Simulation summary

formula; symmetry; system; functional; remark; result
Al2Fe6B; P-62m; neutral Al-on-Fe antisite (Al_Fe) (14-fold site), 27-atom cell, from the pure elements; r2SCAN meta-GGA; -; formation energy E_f 0.30 eV
AgMgSe2O6; C2/m; -; HSEsol; -; near-Fermi-level density of states (DOS, window half-width ≈ 0.4 eV) 0.176 states/eV per atom
Mn2ZrLiSe6; P-3m1; neutral Li-on-Mn antisite (Li_Mn), 30-atom cell, from the pure elements; r2SCAN meta-GGA; doubtful: it includes the strain energy of another functional's geometry; formation energy E_f 0.67 eV
technetium trichloride (TcCl3); C2/m; neutral Cl interstitial (Cl_i), 32-atom cell; r²SCAN+SOC; -; near-Fermi-level density of states (DOS, window half-width ≈ 0.4 eV) 0.581 states/eV per atom
CoV11; Immm; -; r2SCAN meta-GGA; -; "lattice parameter along the a axis 4.243 angstrom; b-axis lattice constant 5.921 angstrom; c lattice constant 12.31 angstrom; ρ_calc 6.652 g cm⁻³; mean nearest-neighbour distance 2.516 angstrom; minimum nearest-neighbour distance 2.513 angstrom"
ruthenium metal (Ru); Fm-3m; (110) facet, 8.0 Å film; EAM (force field); -; surface energy σ 2.90 J m⁻²
AlNi2Mg; Fm-3m; -; DFT (PBEsol); -; "near-Fermi-level density of states (DOS, window half-width ≈ 0.2 eV) 0.559 states/eV per atom; ⟨vF⟩ 5.830 10⁵ m/s"
BiInS2; C2/m; (010) facet, 7.4 Å film; DFT-LDA; doubtful: it includes the strain energy of another functional's geometry; surface energy σ 0.45 J m⁻²
CaMnRuGe2; I-4m2; (100) surface, 6.0 Å film; HSE06 hybrid DFT; doubtful: it includes the strain energy of another functional's geometry; surface energy σ 1.43 J m⁻²
C54 Al2Ru; -; Na on the Al site (Na_Al), 1 in 32; PET-OMat-S (machine-learned potential); -; substitution energy 2.91 eV
Cd3Mg3SSe5; Cm; -; DFT (PBEsol); -; bulk elastic modulus 51 GPa
CrIn2TeO8; Cmmm; (010) facet, 3.4 Å film; r2SCAN meta-GGA; -; IP 6.36 eV
V3NbSr5O15; P3m1; -; HSE06 hybrid DFT; -; formation energy -2.89 eV/atom
ScY2La3O6; C2/m; -; r2SCAN meta-GGA; -; formation energy -3.12 eV/atom
NbTi; P4/nmm; (110) facet, 4.6 Å film; DFT (PBEsol); -; near-Fermi-level density of states (DOS, window half-width ≈ 0.2 eV) 1.354 states/eV per atom
CuNiTe; P4/nmm; (001) facet, 5.8 Å film; HSE03; doubtful: it includes the strain energy of another functional's geometry; surface energy σ 0.40 J m⁻²
Ba6NO3F2; C2/m; -; vdW-DF3-opt2; -; calculated energy band gap 0.00 eV
Ba4N2HBr; R-3m; -; DFT (PBEsol); -; "single-crystal elastic constant C13 24.06 GPa; single-crystal elastic constant C33 65.36 GPa; single-crystal elastic constant C44 20.65 GPa; Poisson's ratio from the Hill-averaged bulk and shear moduli 0.285; polycrystalline longitudinal sound velocity 3.497 km s⁻¹; polycrystalline transverse sound velocity 1.917 km s⁻¹"
CrThS3; Pnma; -; r2SCAN meta-GGA; "not the ground state; doubtful"; cell volume per atom 20.9 Å^3/atom
Cr2Cu2Ba2TeS5; Pm; -; SevenNet-0 (machine-learned potential); -; cell volume per atom 22.4 Å^3/atom
Ir7Ru; Fm-3m; Mn on the Ir site (Mn_Ir) (next to 12 Ir), 1 in 28; r2SCAN meta-GGA; doubtful; total magnetic moment per cell 2.81 μ_B
L12 Co3Ta; -; Pd on the Ta site (Pd_Ta), 1 in 8; r2SCAN meta-GGA; -; substitution energy 1.12 eV
In4Ca3Ge2; P31m; -; r2SCAN meta-GGA; -; "lattice parameter along the a axis 7.610 angstrom; c lattice constant 4.539 angstrom"
W12MoNb2Ta; Fmmm; -; DFT (PBEsol); -; "polycrystalline longitudinal sound velocity 5.204 km s⁻¹; polycrystalline transverse sound velocity 2.756 km s⁻¹; elastic Debye temperature θD 364.4 K"